Relaxed structures from a DFT study of RuCp2 adsorbed on Ge(100)-(2×1), with one OH and one H on each dimer, and every OH on the same side of the row

They can include metastable forms and reference structures, such as a clean host or a free molecule. Learned potentials proposed many of the starting structures, and made any amorphous part.

A slab (C10Ge56H34O4Ru), relaxed in r2SCAN+rVV10 with the first 32 atoms held:
105
Lattice="11.3135 0 0 0 11.3135 0 0 0 32" pbc="T T F"
H 3.679 0.85 5.012
H 9.329 0.845 5
H 4.81 1.982 5.005
H 10.466 1.981 5.005
H 0.845 3.673 5
H 6.507 3.678 5.011
H 1.98 4.81 5.005
H 7.639 4.811 5.005
H 3.673 6.502 5
H 9.335 6.507 5.012
H 4.809 7.638 5.005
H 10.467 7.639 5.005
H 0.85 9.335 5.012
H 6.502 9.33 5
H 1.982 10.467 5.005
H 7.637 10.466 5.005
Ge 2.828 0 5.94
Ge 8.485 0 5.94
Ge 0 2.828 5.94
Ge 5.657 2.828 5.94
Ge 2.828 5.657 5.94
Ge 8.485 5.657 5.94
Ge 0 8.485 5.94
Ge 5.657 8.485 5.94
Ge 1.414 1.414 7.354
Ge 7.071 1.414 7.354
Ge 4.243 4.243 7.354
Ge 9.899 4.243 7.354
Ge 1.414 7.071 7.354
Ge 7.071 7.071 7.354
Ge 4.243 9.899 7.354
Ge 9.899 9.899 7.354
Ge 11.292 0.022 8.762
Ge 2.807 2.848 8.757
Ge 8.511 2.804 8.758
Ge 0.019 5.637 8.76
Ge 5.636 5.679 8.759
Ge 2.843 8.474 8.764
Ge 8.464 8.506 8.758
Ge 5.675 11.291 8.761
Ge 4.236 1.411 10.09
Ge 7.079 4.242 10.082
Ge 9.901 7.077 10.091
Ge 1.411 9.912 10.108
Ge 1.41 4.235 10.245
Ge 4.24 7.075 10.243
Ge 7.074 9.899 10.248
Ge 9.901 1.411 10.256
Ge 5.674 2.814 11.437
Ge 2.827 0.014 11.486
Ge 8.495 5.651 11.452
Ge 11.312 8.487 11.468
Ge 0.002 2.825 11.716
Ge 2.824 5.655 11.686
Ge 5.656 8.488 11.698
Ge 8.487 11.307 11.712
Ge 6.998 1.483 13.006
Ge 4.321 4.163 12.956
Ge 9.829 4.316 13.009
Ge 7.139 6.991 12.989
Ge 1.344 7.133 12.999
Ge 9.966 9.823 13.032
Ge 4.18 9.974 13.011
Ge 1.472 1.345 13.06
Ge 6.187 5.109 14.224
Ge 5.144 0.516 14.28
Ge 3.391 2.322 14.253
Ge 7.969 3.34 14.259
Ge 10.808 6.169 14.271
Ge 9.012 7.93 14.255
Ge 2.344 8.966 14.261
Ge 0.57 10.717 14.283
H 5.511 0.147 15.726
H 8.347 2.96 15.698
H 11.2 5.813 15.713
H 2.697 8.607 15.711
H 11.193 2.687 15.85
O 3.151 3.035 15.893
O 5.768 5.647 15.891
O 8.552 8.432 15.919
H 8.319 0.147 16.032
O 0.332 10.958 16.038
H 7.818 7.899 16.248
H 10.909 0.225 16.296
H 5.059 5.101 16.254
H 2.431 2.634 16.395
C 11.092 2.797 16.922
C 8.322 0.337 17.096
H 9.598 4.459 17.116
H 6.854 2.017 17.332
C 10.252 3.743 17.588
H 1.173 1.239 17.746
C 7.539 1.315 17.783
C 0.483 2.051 17.924
H 9.743 10.103 17.853
C 9.073 10.921 18.068
Ru 9.652 1.722 18.162
C 10.434 3.58 18.994
C 7.806 1.189 19.18
C 0.073 2.538 19.201
C 8.755 0.135 19.354
H 9.935 4.147 19.764
H 7.366 1.785 19.963
H 0.421 2.176 20.156
H 9.16 11.109 20.295
